[r²SCAN] YNi3Pt2 (space group P6/mmm): net spin moment = 0.32 μ_B/atom
[r²SCAN+rVV10] BAsO4 (space group I-42m): net spin moment = 0.00 μ_B/atom
[r²SCAN] terbium disulfide (TbS2) (space group Cc, No. 9) (remark: 4f moments left out): net spin moment = 0.00 μ_B/atom
[r²SCAN] ordered NaBr0.5Cl1.5 (space group R-3m, No. 166): net spin moment = 0.00 μ_B/atom
[r²SCAN] RbCoNiH6 (space group Imma, No. 74): net spin moment = 0.00 μ_B/atom
[r²SCAN+U] PtVCl6 (space group R-3): net spin moment = 0.00 μ_B/atom
[r²SCAN+rVV10] BaMg3Te4 (space group I-42m): net spin moment = 0.00 μ_B/atom
[r²SCAN] half-Heusler VCoSn: net spin moment = 0.00 μ_B/atom
[r²SCAN+rVV10] U2Ru5PdC2 (space group P4/mmm, No. 123) (remark: the magnetic order is undecided): net spin moment = 0.00 μ_B/atom
[r²SCAN+rVV10] ordered K2HgI1.5Br2.5 (space group P1, No. 1): net spin moment = 0.00 μ_B/atom
[r²SCANh] KLi2NbO4 (space group P3_121, No. 152): net spin moment = 0.00 μ_B/atom
[GGA-PBEsol] Pr2CuSb4 (space group P-4m2, No. 115) (remark: 4f moments left out): net spin moment = 0.00 μ_B/atom
[HSEsol] Li3AuO3 (space group P4_2/mnm, No. 136): net spin moment = 0.00 μ_B/atom
[GGA-PBE] CsCl-type PuRu: net spin moment = 2.19 μ_B/atom
[GGA-PBEsol] ZnTh2HfP2N8 (space group C2): net spin moment = 0.00 μ_B/atom
[r²SCAN] CaMg3Mn2N4 (space group P3m1): net spin moment = 0.00 μ_B/atom
[r²SCAN+U] KFe3O5 (space group R32, No. 155): net spin moment = 0.00 μ_B/atom
[r²SCAN+rVV10] Th6Pb2C (space group I4/mmm, No. 139) (remark: the magnetic order is undecided): net spin moment = 0.13 μ_B/atom
[r²SCAN+rVV10] TlV3O6(SeO3)2 (space group P6_3, No. 173): net spin moment = 0.00 μ_B/atom
[GGA-PBE] Mg2Co3Si (space group R-3m, No. 166): net spin moment = 0.45 μ_B/atom
[GGA-PBE] K3NbSe4 (space group I-43m, No. 217): net spin moment = 0.00 μ_B/atom
[GGA-PBE] perovskite SmVO3 (remark: 4f moments left out): net spin moment = 0.00 μ_B/atom
[r²SCAN] Be2AlF7 (space group R-3, No. 148): net spin moment = 0.00 μ_B/atom
[r²SCAN+U+rVV10] K3CrCl5 (space group Cmcm): net spin moment = 0.00 μ_B/atom
[r²SCAN] AgPb2ReO6 (space group P-1, No. 2): net spin moment = 0.00 μ_B/atom
[r²SCAN] Ra2BiO4 (space group I4/mmm): net spin moment = 0.00 μ_B/atom
[r²SCAN+rVV10] Tl2PdI5Cl (space group Pc, No. 7): net spin moment = 0.00 μ_B/atom
[r²SCAN+rVV10] Ca3Y4Te9 (space group R-3m, No. 166): net spin moment = 0.00 μ_B/atom
[GGA-PBE] Na3O(NO2) (space group Amm2, No. 38): net spin moment = 0.00 μ_B/atom
[GGA-PBEsol] CuPt5O8 (space group P-4m2, No. 115): net spin moment = 0.00 μ_B/atom
[r²SCAN+rVV10] BiCu3S8 (space group R-3, No. 148): net spin moment = 0.00 μ_B/atom
[GGA-PBE] LiYMgNiAl2 (space group Cmcm, No. 63): net spin moment = 0.00 μ_B/atom